r2SCAN+rVV10 run on anatase TiO2 with 2 In for Ti and 2 Cl for O in 8 formula units, lowest arrangement found, stress-free, space group Cm (remark: not checked against measurements; the anatase cell is probably only metastable) finished: shortest crystallographic axis length = 3.719 Å, intermediate lattice parameter = 4.792 Å, length of the longest cell axis = 9.369 Å, volume per f.u. = 41.71 Å^3, largest deviation of an atom from its ideal position = 0.62 Å
PBEsol on HSE06 geometries run on theta-aluminum oxide, aluminum–oxygen divacancy, charge +2, spin 3/2, on the Al site with 4 O at a mean 1.77 Å and the O site with 3 Al at a mean 1.83 Å, about Cs symmetry, nucleus: Al with 6 O at 1.85 to 1.93 Å, part of the defect, 3.52 Å from the atom with the most spin (remark: the ground state is unsure) finished: ²⁷Al nuclear quadrupole coupling constant (NQCC) = -6.76 MHz, Voronoi spin population of the atom = -0.011 electrons
DD-r2SCAN run on diamond cubic silicon, substitutional Mg impurity, lowest-energy configuration for each charge state finished: elastic dipole P at charge -2, Fermi level at the valence band maximum, with Pij = P δij (positive for expansion of the host) = 6.6 eV
ωB97X-D3(BJ) run on gaseous GeCl3(OEt), name: trichloro(ethoxy)germane finished: Ge partial atomic charge (Hirshfeld) = 0.49 e, Hirshfeld q_min(Cl) = -0.12 e, most positive chlorine Hirshfeld atomic charge = -0.10 e, Hirshfeld charge of the OEt ligand = -0.14 e
r²SCAN run on Al (Fm-3m), in tension along [111], other stresses relaxed finished: transverse strain along [1-10] at 1% tensile strain = -0.3 %, transverse strain along [1-10] at 2.5% tensile strain = -0.6 %, transverse strain along [1-10] at 5% tensile strain = -1.2 %, transverse strain along [1-10] at 7.5% tensile strain = -1.6 %, transverse strain along [1-10] at 10% tensile strain = -2.0 %, transverse strain along [1-10] at 12.5% tensile strain = -2.3 %
rev-vdW-DF2 run on OH-terminated amorphous HfO₂ (6.7 OH nm⁻²), band of the bend of OH bonded to two Hf (the 3rd highest in wavenumber of 5 such; 3 modes per cell), cell area 1.2 nm² (remark: such values missed their lab check in r2SCAN+rVV10; one small patch, and a learned potential made the glass) finished: intensity-weighted band center in the harmonic approximation = 777 1/cm
r²SCAN run on amorphous oxide with a metal composition of In:Ga:Zn = 3:1:1, Ga atom (with a share of the trapped electrons; neighbours O at 1.85, 1.87 and 1.98 Å; nearest metal In at 2.67 Å; 4.91 Å from the defect) at an O vacancy holding one H (charge -1; as H on metal; the missing O was bonded to 3 In and 1 Ga; nearest metals Ga at 1.7 Å, In at 2.4 Å, In at 2.6 Å, In at 2.9 Å and In at 3.4 Å) (remark: a learned potential made the glass; it may ionize in a larger cell; metals trap two of the electrons, and in HSE06 such forms are almost never as stable as charge +1; includes a lasting rearrangement of the glass) finished: additional s electron count in the atom's sphere compared with its defect-free value = 0.12
r2SCAN+rVV10 run on SrTiO₃–BaTiO₃ perovskite superlattice with (001) orientation, 1 and 1 cation planes in turn, stress-free, space group Cm, pseudocubic axes a ≤ b (remark: this method missed its lab check; the cell is polar, so this may be a frozen ferroelectric's response; omits the quantum motion that keeps real SrTiO3 non-polar) finished: frequency of the soft mode polarized along a = 104 1/cm, soft-mode frequency (E ∥ b) = 104 1/cm, soft phonon frequency for polarization along c = 139 1/cm, relative contribution of the soft mode to the lattice dielectric constant along a = 0.15, soft-mode dielectric strength normalised to the sum over all polar phonons (E ∥ b) = 0.15, soft-mode share of the c-axis lattice permittivity = 0.66
RPBE//rev-vdW-DF2 run on the reaction Ru(C6H6)(chd)* → Ru(chd)* + C6H6* on Ru(0001), chd: 1,3-cyclohexadiene (remark: the path may rise further; only an estimate, as no saddle converged) finished: transition-state energy referenced to the vapor-phase reactant = 1.47 eV
harmonic transition-state theory on r2SCAN+rVV10//rev-vdW-DF2 run on reaction HF* + O* → OH* + F* on Rh(111) (remark: the same calculation in rev-vdW-DF2 missed its lab check on barriers; the slab's lower magnetic state isn't used) finished: log10(k_rev/s⁻¹) at 300 °C, per site at unit coverages = 12.1
GGA-PBEsol run on hexagonal cobalt (P6₃/mmc, hexagonal), cleavage fracture along a (0001) sheet of N_i defects, N coverage 4.78 atoms nm⁻² or 1 per 4 primitive 1×1 cells, no net cell charge, cleavage through a 1.98 Å interlayer gap, N on the relaxed free surface after separation finished: WF (of the face with N) = 5.58 eV
HSE06 on r2SCAN geometries run on amorphous InGaZnO4 (cooled at 270 K/ps), O atom (neighbours Ga at 1.85 Å (which has 4 O), Zn at 1.92 Å (4 O), In at 2.09 Å (4 O); 2.61 Å from the defect) at an O vacancy (charge +1; the missing O was bonded to 2 In and 2 Zn; nearest metals Zn at 1.9 Å, In at 2.2 Å, In at 2.3 Å, Zn at 2.5 Å and Zn at 3.2 Å) (remark: a learned potential made the glass; this form is never the stable one in HSE06) finished: local s spin magnetization inside the PAW sphere = 0.010 electrons, p-orbital spin population in the atom's PAW sphere = 0.036 electrons
GGA-PBEsol run on tetragonal-phase ZrO₂ with space group P42/nmc, film constrained in plane to the (001) net of the polar phase, biaxially strained by +1%, in its own energetically favored orientation (remark: the same calculation in r2SCAN+rVV10 missed its lab check) finished: average low-frequency dielectric constant at constant strain = 70.7, static κ normal to the film at fixed strain, in-plane fourfold axis = 92.0, minimum principal value of the static relative permittivity tensor at fixed strain = 18.6, intermediate principal low-frequency dielectric constant at constant strain, ionic plus electronic = 92.0, greatest principal value of the static relative permittivity tensor at zero strain change = 101.5
PBEsol at r2SCAN's lattice run on alpha-quartz SiO2 (P3221), interstitial N, charge 0, C1 symmetry, local vibrational mode: the only one, mainly a stretch of O-N (remark: its lab check passed, but had no case like this; may lie within the host's longitudinal optical band) finished: harmonic vibrational frequency = 1282 1/cm
LAK on r2SCAN geometries run on amorphous oxide of In and Zn in the atomic ratio 1:3, O atom (of a hydroxyl; neighbours Zn at 1.98 Å (which has 4 O), In at 2.17 Å (5 O), Zn at 2.33 Å (5 O); H at 0.996 Å; 1.0 Å from the defect) at interstitial H (charge +1; as a hydroxyl; nearest metals Zn at 2.5 Å, In at 2.6 Å, Zn at 2.6 Å, Zn at 2.6 Å and Zn at 2.6 Å) (remark: such values missed their lab check; a learned potential made the glass) finished: NQCC C_Q for ¹⁷O = -4.97 MHz, electric-field-gradient (EFG) asymmetry η = 0.57
r²SCAN run on amorphous oxide of In and Ga in the atomic ratio 1:1, Ga atom (bonded to 4 O at 1.82 to 1.95 Å), defect-free, melt-quenched sample 1 (remark: such values missed their lab check; a learned potential made the glass) finished: gallium-71 quadrupolar coupling C_Q = -25.1 MHz, electric-field-gradient (EFG) asymmetry η = 0.77
r²SCAN run on amorphous oxide with a metal composition of In:Ga:Zn = 1:4:1, Ga atom (bonded to 4 O; 3.77 Å from the defect) (the lower in coupling of 2 such) at an O vacancy holding one H (charge -1; as H on metal; the missing O was bonded to 1 In and 2 Ga; nearest metals Ga at 1.4 Å, In at 1.9 Å, Ga at 2.1 Å, In at 3.4 Å and Ga at 3.5 Å) (remark: such values missed their lab check; a learned potential made the glass; metals trap two of the electrons, and in HSE06 such forms are almost never as stable as charge +1) finished: gallium-71 quadrupolar coupling C_Q = 25.3 MHz, electric-field-gradient (EFG) asymmetry η = 0.35
r2SCAN+rVV10 run on Hf₀.₅Zr₀.₅O₂:(Sc,Ta) in the polar Pca2₁ phase, on 12.5% and 12.5% of cation sites respectively, unstressed, disorder represented by a single Hf₁₂Zr₁₂Sc₄Ta₄O₆₄ quasirandom cell finished: volume/cation = 33.02 Å^3, average polar anion displacement relative to the fluorite structure = 0.286 Å
ωB97M-V/C-PCM//B3LYP-D4 with no outer waters and a literature proton hydration energy run on the aqueous half-reaction [Mn(NH3)2(H2O)4]³⁺ + e⁻ ⇌ [Mn(NH3)2(H2O)4]²⁺ (remark: the same calculation in ωB97M-V/SMD missed its lab check) finished: E°_red (vs. SHE) = 2.41 V
r2SCAN ΔSCF on r2SCAN+rVV10 geometries run on bare W(110) surface, surface W atom (bonded to 10 W, and to Al of the adsorbate; level with the adsorbate-free surface's top heavy atom; one of 2 alike) beside reacted AlMe2Cl (split into C2H6Al (on W) and Cl (on W)), at a coverage of 0.88/nm² (remark: its lab check passed, but had no case like this; other products may be lower) finished: EB(W 4f7/2) (EF = 0, calibrated to one experimental line) = 31.02 eV, W 4f7/2 CLS relative to the substrate component = -0.37 eV, W 4f7/2 XPS shift due to initial-state effects, measured from the substrate's own peak = -0.25 eV, core-hole screening contribution to the W 4f7/2 BE shift relative to the substrate signal = -0.12 eV
CCSD(T)//PBE0-D3(BJ) run on gas-phase reaction ZrCl3(OtBu) → ZrCl3 + OtBu (remark: not checked against measurements) finished: bond dissociation enthalpy (BDE) at 298 K = 509.2 kJ/mol
ωB97M-V//ωB97X-D3(BJ) run on the gas-phase dissociative electron attachment e⁻ + PhNO2 → C6H4NO2 (SMILES O=[N+]([O-])c1[c]cccc1) + H⁻, parent molecule: nitrobenzene (remark: not checked against measurements) finished: 0 K thermochemical threshold energy = 4.19 eV
r2SCAN on r2SCAN+rVV10 geometries run on Ge(100)-(2×1), with one OH and one H on each dimer, and every OH on the same side of the row, surface O atom (bonded to Ge, and to Hf of the adsorbate; 0.1 Å above the adsorbate-free surface's top heavy atom) beside the adsorbed product of the step O-H* + HfCl4 → O-HfCl3* + HCl, coverage 0.78 per nm² (remark: the product may have lower forms) finished: ground-state q_Bader(O) = -1.20 e, Bader charge on O in the core-hole state, including the charge of the hole = -0.74 e
RPBE//rev-vdW-DF2 run on PH_ads → H_ads + P_ads on RuAl(100), Al-terminated (remark: not checked against measurements) finished: reaction energy at infinite separation of the adsorbed species = -0.81 eV
scalar-relativistic PBE0 run on pair of neutral K and Y atoms in vacuum, lowest-lying state found, measured from the free-atom dissociation limit (remark: not checked against measurements) finished: pair interaction energy at an interatomic distance of 2 Å = 4.287 eV, pair interaction energy at an interatomic distance of 2.2 Å = 2.231 eV, pair interaction energy at an interatomic distance of 2.4 Å = 1.166 eV, pair interaction energy at an interatomic distance of 2.6 Å = 0.562 eV, pair interaction energy at an interatomic distance of 2.8 Å = 0.198 eV, pair interaction energy at an interatomic distance of 3 Å = -0.012 eV
HSE06 on r2SCAN geometries run on amorphous oxide with a metal composition of In:Ga:Zn = 10:1:1, O atom (bonded to 3 In; to 4 In without the defect; 2.55 Å from the defect) at interstitial H (charge +1; as a hydroxyl; nearest metals In at 2.5 Å, In at 2.6 Å, In at 2.7 Å, In at 2.9 Å and In at 3.1 Å) (remark: such values missed their lab check; a learned potential made the glass; includes a lasting rearrangement of the glass) finished: NQCC C_Q for ¹⁷O = 4.53 MHz
HSE run on 3R-molybdenum disulphide, As at an interstitial site (remark: a lower state may be missing; a charge may not be stable; this method missed its lab check) finished: transition level ε(3+/2+) measured from the VBM = 0.23 eV, transition level ε(3+/2+) measured down from the CBM = 1.11 eV, transition level ε(2+/1+) measured from the VBM = 0.33 eV, transition level ε(2+/1+) measured down from the CBM = 1.00 eV
HSE06 ΔSCF on r2SCAN+rVV10 geometries run on clean hexagonal La₂O₃(0001), C atom (in C2H3O2; bonded to 2 O and C, and to La of the surface) of reacted acetic acid (split into C2H3O2 (on La) and H (on O)), at a coverage of 0.83/nm² (remark: not checked against measurements; other products may be lower; a little less sure, as it converged slowly) finished: C 1s core-electron binding energy shift (ΔCEBE) relative to C bound to 2 O and C in an isolated AcOH molecule = -2.00 eV
GGA-PBEsol run on cubic molybdenum (Im-3m, cubic), interstitial fluorine atom at the 71° 1/2⟨111⟩ dislocation (mixed character), b = 1/2⟨111⟩, line direction ⟨111⟩, slip plane (110), defect spacing of 8.1 Å along the line (remark: the same calculation in r2SCAN missed its lab check in other metals) finished: Eb to the dislocation, positive if attractive = 2.95 eV
GGA-PBEsol run on Ni2Al3 (P-3m1), C on Al's site, the 1a Al site (remark: not checked against measurements) finished: formation energy above that of the most favorable C site, at the Ni-rich extreme where the formation energy of a native defect falls to zero = 0.92 eV, formation energy above that of the most favorable C site, at the Al-rich extreme where the formation energy of a native defect falls to zero = 2.21 eV, formation energy above that of the most favorable C site, for chemical potentials at the middle of their allowed range = 1.45 eV
rev-vdW-DF2 run on CH₂CCHC* → CH₂C* + CHC* reaction on silicon-terminated PtSi(011) (axes b < a < c) (remark: not checked against measurements; the surface itself rearranges) finished: reaction energy at infinite separation of the adsorbed species = 0.94 eV
RPBE at r2SCAN's lattice run on 4H-SiC (P63mc), Si on C's site next to a vacancy of C, 4H polytype, charge +2, C1 symmetry, local vibrational mode: the 2nd highest of 2, in a phonon gap (remark: its lab check passed, but had no case like this) finished: harmonic vibrational frequency = 634 1/cm